DFT results

rev-vdW-DF2 run on Ni/Si-terminated NiSi(010) with one Si atom in the outermost plane replaced by H, cell axes b < a < c, H displaced to one side of the vacancy, counting the cost of forming it (remark: this method missed its lab check on pure metals) finished: energy to substitute H for Si, with H from ½ H2(g) and Si returned to Si(s) = 0.59 eV, impurity segregation energy, E(this site) − E(same site type 5.0 Å deep) = -0.97 eV
RPBE on rescaled rev-vdW-DF2 geometries run on single Rh dopant replacing a host atom 2.1 Å under the Ru(0001) surface (remark: the same calculation in rev-vdW-DF2 missed its lab check on pure metals) finished: formation energy of substitutional Rh on the Ru site (referenced to the elemental solids) = 0.16 eV, impurity segregation energy, E(this site) − E(same site type 4.2 Å deep) = 0.20 eV
rev-vdW-DF2 run on single tungsten atom in place of N in the top plane of the TiN (100) surface, W displaced from the lattice site after relaxation (remark: this method missed its lab check on pure metals) finished: E_f(W_N) with μ_W from bulk W and μ_N = E(NH3, g) − 3/2 E(H2) = 5.84 eV, impurity segregation energy, E(this site) − E(same site type 4.3 Å deep) = -5.24 eV
r2SCAN run on Y on Ta's site in amorphous Ru37Ta37N26, mean over sites (remark: not checked against measurements; a learned potential made the glass; only 2 sites gave a value) finished: E_sub with μ_Y and μ_Ta set to the bulk elements = -0.07 eV
PBEsol on r²SCAN geometries run on Sb substituting for W in amorphous W36Si14N50, mean value over the sites sampled (remark: not checked against measurements; a learned potential made the glass; the glass settled further at some sites) finished: E_sub with μ_Sb and μ_W set to the bulk elements = 2.07 eV
BEEF-vdW on rescaled rev-vdW-DF2 geometries run on scandium incorporated at one Al lattice site 5.8 Å beneath the RuAl(100) surface (Al-terminated) (remark: the same calculation in rev-vdW-DF2 missed its lab check on pure metals) finished: formation energy of substitutional Sc on the Al site (referenced to the elemental solids) = 0.25 eV
r²SCAN+rVV10 on rescaled rev-vdW-DF2 geometries run on Pd_Co in CoAl(110) (Al/Co-terminated, site depth 2.1 Å) (remark: the same calculation in rev-vdW-DF2 missed its lab check on pure metals; the slab may have a lower magnetic state) finished: substitution energy of Pd for Co relative to solid Pd and ferromagnetic bulk Co = -0.51 eV, impurity segregation energy, E(this site) − E(same site type 4.1 Å deep) = -0.31 eV
BEEF-vdW on rescaled rev-vdW-DF2 geometries run on single H-for-Mo substitution 0.1 Å deep in the Mo/Si-terminated (110) slab of tetragonal MoSi2, H relaxed to one side of the vacancy, including the energy of vacancy formation (remark: the same calculation in rev-vdW-DF2 missed its lab check on pure metals) finished: energy to substitute H for Mo, with H from ½ H2(g) and Mo returned to Mo(s) = 1.51 eV, impurity segregation energy, E(this site) − E(same site type 4.6 Å deep) = -3.04 eV
r2SCAN run on Zr on Cu's site in amorphous Cu50Zr50, mean over sites (remark: not checked against measurements; a learned potential made the glass) finished: E_sub with μ_Zr and μ_Cu set to the bulk elements = 1.32 eV
r²SCAN+rVV10 on rescaled rev-vdW-DF2 geometries run on tin incorporated at one Al lattice site 5.7 Å beneath the NiAl(100) surface (Al-terminated) (remark: the same calculation in rev-vdW-DF2 missed its lab check on pure metals; the clean slab may be magnetic) finished: impurity formation energy E_form for Sn in place of Al, relative to the elemental solids α-Sn and Al = 1.80 eV
r²SCAN+rVV10 on rescaled rev-vdW-DF2 geometries run on one Zr atom filling a single Co vacancy 0.9 Å beneath the Co/Si-terminated (100) facet of CoSi, Zr displaced from the lattice site after relaxation (remark: the same calculation in rev-vdW-DF2 missed its lab check on pure metals; the slab may have a lower magnetic state; the clean slab may be magnetic; run without spin, though it may be magnetic; a host atom moved far off its site) finished: substitution energy of Zr for Co relative to solid Zr and ferromagnetic bulk Co = -0.36 eV
rev-vdW-DF2 run on Zr replacing one Ni atom at a depth of 0.7 Å in Ni-terminated δ-Ni2Si(100), indexed with b < a < c (remark: this method missed its lab check on pure metals; the clean slab may be magnetic) finished: substitution energy of Zr for Ni relative to solid Zr and ferromagnetic bulk Ni = 0.41 eV